DFT results

The reaction Al* + 3 F* + 2 CH3SH(g) → AlF(SCH3)2(g) + 2 HF(g) at the added Al atom (originally bonded to 5 F) on α-AlF$_{3}$ (01$\bar{1}$2) surface with one additional AlF$_{3}$ unit on it (surface unit cell of 1.92 nm²) was studied in r2SCAN+rVV10 (remark: this method missed its lab check on which materials etch), where its overall reaction energy per atom removed equals 5.00 eV.
The reaction Al* + 3 F* + 2 CH4(g) → Al vacancy + AlF(CH3)2(g) + 2 HF(g) at a top Al atom (originally bonded to 3 F and 3 O) on fluorinated (0001)-oriented alpha-phase Al$_{2}$O$_{3}$, fluorine areal density 10.2×10¹⁴ cm⁻² (reconstructed surface, 1.37 nm² cell) was studied in HSE06-D3(BJ)//r2SCAN+rVV10 (remark: r2SCAN+rVV10 missed its lab check on which materials etch; the starting site has a lower form; the surface has many rebuilt forms, and lower ones may exist), where its overall reaction energy per atom removed equals 8.07 eV.
Within HSE06-D3(BJ)//r2SCAN+rVV10, the reaction Hf* + 4 F* + 2 SiCl4(g) → Hf vacancy + HfF2Cl2(g) + 2 SiFCl3(g) at a top Hf atom (originally bonded to 5 F and 1 O) on amorphous HfO2 with 6.7 F per nm² (1.19 nm² cell) (remark: r2SCAN+rVV10 missed its lab check on which materials etch; one patch of a glass that a learned potential made; the surface is metastable, as it has a lower form) is found to have an overall reaction energy per atom removed of 3.36 eV.